Task: estimate the HSE result for the Li interstitial paired with a Sn dopant on a Hf site in monoclinic HfO2 (P21/c, no. 14) (charge 0, spin 1/2, about C1 symmetry, nucleus: O with 2 Hf at 2.03 to 2.12 Å, 1 Sn at 2.18 Å and 1 Li at 2.21 Å, 2.18 Å from the atom with the most spin) (remark: this charge is never the stable one).
Answer: net p spin on the atom (in its PAW sphere) 0.057 electrons

Task: estimate the r²SCAN+rVV10//rev-vdW-DF2 result for the fragmentation of surface-bound IrCl(CO)3 into surface-bound IrCl(CO)2 and CO on IrAl(110) with Al/Ir termination and a pre-existing Ir adlayer of 15.6 atoms nm⁻² (surface cell area 1.02 nm²) (remark: the same calculation in rev-vdW-DF2 missed its lab check on clean surfaces' barriers; the barrier may be far too high, as the path may not begin at the reactant's lowest pose).
Answer: energy of the transition state relative to the gas-phase reactant -3.88 eV

Task: estimate the GGA-PBEsol result for randomly placed Ge atoms on Al sites in CuAl2 (I4/mcm) (6.2 per 100 lattice sites, or 9% of the Al sites).
Answer: typical distance from Ge to the nearest Ge 3.78 Å, typical distance from Ge to the nearest Cu 2.57 Å, typical distance from Ge to the nearest Al 2.62 Å, typical distance from Cu to the nearest Cu 2.42 Å, typical distance from Cu to the nearest Al 2.54 Å and typical distance from Al to the nearest Al 2.71 Å

Task: estimate the HSE06 on r²SCAN+rVV10 geometries result for polar orthorhombic (Pca21) ZrO2 with Pr on 12.5% of the cation sites and compensating vacancies on 3.12% of the O sites (stress-free, one quasi-random Zr28Pr4O62 cell, uniform polarization reversal through the tetragonal structure) (remark: not checked against measurements; the polar phase is strongly distorted; the tetragonal structure is distorted; the reversed state isn't stable).
Answer: barrier to reach the tetragonal phase 7.5 meV per formula unit

Task: estimate the binary-encounter-Bethe (BEB) theory on G0W0 levels//ωB97X-D3(BJ) result for gaseous MoO2I (name: iododioxomolybdenum) (remark: not checked against measurements).
Answer: peak total electron-impact ionization cross section 12.5 Å² and electron energy at the peak of the ionization cross section 73 eV

Task: estimate the ωB97M-V//ωB97X-D3(BJ) result for the gas-phase dissociative electron attachment e⁻ + SeMe(OtBu) → Se(OtBu)⁻ + CH3 (remark: not checked against measurements).
Answer: thermochemical threshold energy at 0 K 0.72 eV

Q: What does rev-vdW-DF2 give for Si3H8 on the Si-terminated RhSi(011) surface (MnP type, axes b < a < c) with a precoverage of 8.8 Cl per nm² (surface cell area 1.58 nm²) (remark: this method missed its lab check on clean surfaces; an adsorbed state may be short-lived; it may split as it lands)?
A: The change in adsorption energy from the clean surface (positive if weaker) is 0.42 eV.

Q: What does PBEsol with a finer k-mesh on r²SCAN+rVV10 geometries give for a shorted capacitor of polar (Pca21) Hf0.5Zr0.5O2 (111) between Ir(111) electrodes (6 cation planes thick, ordered alloy, fcc Ir strained to fit the film, abrupt single-domain model, polarization counted from cubic fluorite, with 1/2 F added for each outermost cation at its top interface, polarized toward the top interface) (remark: not checked against measurements; includes any change in the interface's reconstruction)?
A: The energy change from the stoichiometric interface (relative to F2 at 0 K, uncorrected) is -3.01 eV per F added.

Task: estimate the BEEF-vdW on rev-vdW-DF2 geometries result for an ordered monolayer of the carboxylic acid C12H22O2 (R-COOH → RCOO* + ½ H2, R = undec-10-enyl) on pristine (110) facet of W (remark: not checked against measurements; a small difference, which magnifies errors; at one density or more, a carboxylate has bent over, and binds through its carbon too).
Answer: reaction energy per added molecule (on going from 3.54 to 4.04 per nm², negative if favourable) -3.0 eV and reaction energy per added molecule (on going from 4.04 to 4.72 per nm², negative if favourable) -1.2 eV

Q: What does rev-vdW-DF2 give for Ru(PF3)5 on Ru(0001) with 1.9 preadsorbed PF3 per nm² (surface cell area 1.59 nm²) (remark: this method missed its lab check on clean surfaces)?
A: The adsorption energy (negative if bound) is -0.64 eV and the change in adsorption energy from the clean surface (positive if weaker) is -0.13 eV.

Q: What does binary-encounter-Bethe (BEB) theory on G0W0 levels//ωB97X-D3(BJ) give for gaseous Si(OH)(OEt)2 (name: diethoxo(hydroxo)silicon) (remark: this method missed its lab check)?
A: The peak total electron-impact ionization cross section is 20.1 Å².

Task: estimate the HSE06-D3(BJ)//r²SCAN+rVV10 result for the etch step (*O)3Si(OH) + H2O(g) → (*O)2Si(OH)2 + *OH (H2O breaking the Si-O back bond, with a neighbouring group of the surface as the proton's relay) on α-quartz SiO2(10-10) with 7.6 vicinal silanols per nm² (1.31 nm² cell) (remark: not checked against measurements).
Answer: adsorption energy before reaction (negative if bound) -0.63 eV, reaction energy (from the separated reactants to the product) 1.46 eV and reaction energy (from the separated reactants to the product, at the best site found) -0.02 eV

Task: estimate the r²SCAN+rVV10 result for the reaction Al(CF3COO)3* → Al vacancy + Al(CF3COO)3(g) at a top Al atom (originally bonded to 3 O and 3 F) on fluorinated α-Al2O3(0001) with 15.3 F/nm² (1.37 nm² surface cell) (remark: not checked against measurements).
Answer: desorption energy of the etch product 3.45 eV

Task: estimate the HISS + one-dimensional multiphonon theory with HSE06 coupling result for a Ga dopant on a Zr site in monoclinic O2Zr (P21/c, no. 14) (net magnetization 1 μB (q = 0), 0 μB (q = -1)) (remark: the same atoms are lower as another defect; the carrier changes its orbital on the way; the host also self-traps holes; from an extrapolated curve; near or past the s-wave limit, so it only shows fast capture; such values missed their lab check badly, and real capture can be far faster).
Answer: direct multiphonon capture cross-section at 300 K (hole capture at charge -1) 8.5e-13 cm²

Q: What does r²SCAN on HSE06 geometries give for a Li dopant on an Al site paired with a Be dopant on an Al site in 2H-AlN (charge -1, spin 1, about C1 symmetry, nucleus: N with 3 Al at 1.89 to 1.90 Å and 1 Li at 2.30 Å, 3.44 Å from the atom with the most spin) (remark: in a test radical the isotropic part was over 25% off the all-electron value)?
A: The isotropic ¹⁴N hyperfine coupling a is 19.7 MHz and the axial ¹⁴N hyperfine coupling b (A∥ = a + 2b) is 15.7 MHz.

Q: What does PBEsol on rescaled r²SCAN geometries give for Cl at a vacancy trap on the V sublattice of NV (P-6m2, no. 187) (Cl adjacent to 6 N and 3 V, including the cost of creating the vacancy, HCl as Cl source with H2 as by-product, elemental reservoir for the removed V) (remark: not checked against measurements)?
A: The solution energy (without zero-point energy) is 9.96 eV and the solution energy (with zero-point energy from r2SCAN) is 9.96 eV.

Task: estimate the PBEsol on HSE06 geometries result for Ga on Sn's site next to Ta on Sn's site in rutile SnO2 (P42/mnm) (charge +1, spin 1/2, about Cs symmetry, nucleus: Ta with 6 O at 1.90 to 2.06 Å, part of the defect, 4.83 Å from the atom with the most spin) (remark: transition-metal guests' couplings missed their lab check; the PAW potential made test molecules' isotropic parts too large; the isotropic part lacks core polarization).
Answer: isotropic ¹⁸¹Ta hyperfine coupling a -1.91 MHz

Task: estimate the RPBE//rev-vdW-DF2 result for atomic Cl adsorbed on Al-terminated D023-ZrAl3(110) (remark: the same calculation in rev-vdW-DF2 missed its lab check on binding energies).
Answer: harmonic free energy of adsorption at 10 Pa (200 °C) -2.74 eV, harmonic free energy of adsorption at 10 Pa (300 °C) -2.53 eV and harmonic free energy of adsorption at 10 Pa (400 °C) -2.33 eV

Q: What does HSE give for C on O's site next to S on O's site in beta-Ga2O3 (C2/m) (charge +1, spin 1/2, on the O site with 3 Ga at a mean 1.91 Å and the O site with 3 Ga at a mean 1.91 Å, about C1 symmetry, nucleus: Ga with 5 O at 1.92 to 2.03 Å, 4.29 Å from the atom with the most spin) (remark: this charge is never the stable one)?
A: The quadrupole coupling eQVzz/h of ⁶⁹Ga is 25.6 MHz, the field-gradient asymmetry η is 0.33, the net spin on the atom (in its Voronoi cell) is 0.014 electrons, the net s spin on the atom (in its PAW sphere) is 0.001 electrons, the net p spin on the atom (in its PAW sphere) is 0.003 electrons and the net d spin on the atom (in its PAW sphere) is 0.002 electrons.

Q: What does HSE give for near-interfacial V_O defect containing 2 added H atoms, a-HfO2 on a-SiO2 (in the amorphous HfO2, 5.5 Å away from interface 1) (remark: one site in one model; the passivant doesn't stay bonded at the defect; this method missed its lab check)?
A: The isotropic Hf-177 hyperfine coupling of the atom with the most spin (charge state +3) is 276.8 MHz.

Task: estimate the RPBE//rev-vdW-DF2 result for the reaction Al(Me-amd)Cl2* → Al(Me-amd)Cl* + Cl* on Al-terminated NiAl(100) (Me-amd: N,N'-dimethylacetamidinate) (remark: this method puts whole depositions too far uphill).
Answer: reaction energy (each species adsorbed separately) -0.25 eV

Q: What does ωB97M-V/SMD//B3LYP-D4 give for the second intermediate in the aqueous cleavage of the Ge-O bond of Ge(OH)3-OH by HF (3 further explicit waters, etchant at 1 mol/L, associative path; at this point: adduct)?
A: The Ge-O Wiberg bond order (bond to the leaving group) is 0.43 and the intrinsic atomic orbital charge on the leaving O is -0.71 e.

Task: estimate the DD-PBE0 on HSE06 geometries result for a Ti dopant on a Si site paired with a Si-on-N antisite in β-N4Si3 (charge 0, spin 1/2, on the N site with 3 Si at a mean 1.73 Å, about Cs symmetry, nucleus: Ti with 4 N at 2.15 to 2.52 Å and 1 Si at 2.32 Å, part of the defect and with the most spin) (remark: not checked against measurements).
Answer: quadrupole coupling eQVzz/h of ⁴⁷Ti 66.6 MHz

Task: estimate the BEEF-vdW on rev-vdW-DF2 geometries result for an ordered monolayer of the phosphonic acid C11H25O3P (R-PO(OH)2 → RPO3H* + ½ H2, R = undecyl) on pristine (111) facet of Pt (packing density 3.75 molecules/nm², 1 per supercell) (remark: not checked against measurements).
Answer: reaction energy per molecule (from the uncoated surface and the gas, negative if favourable) -1.00 eV and work function of the uncoated surface 5.92 eV